Simulation summary

| crystal | system | functional | remark | s-projected atomic spin population (PAW sphere) [electrons] | n<sub>p</sub>↑ − n<sub>p</sub>↓ within the atomic PAW sphere [electrons] | d-orbital spin population in the atom's PAW sphere [electrons] |
|---|---|---|---|---|---|---|
| low-density amorphous InGaZnO<sub>4</sub> (5.53 g/cm³) | In atom (neighbours O at 2.12, 2.16, 2.24 and 2.42 Å; nearest metal Zn at 3.14 Å; 2.63 Å from the defect) with the most spin in its sphere at an O vacancy holding one H (charge 0; as H on metal; the missing O was bonded to 1 In, 1 Ga and 1 Zn; nearest metals Ga at 1.7 Å, Zn at 2.2 Å, In at 2.6 Å, Zn at 3.1 Å and Zn at 3.5 Å) | LAK on r2SCAN geometries | a learned potential made the glass; this form is never the stable one in HSE06 | 0.213 | 0.095 | -0.011 |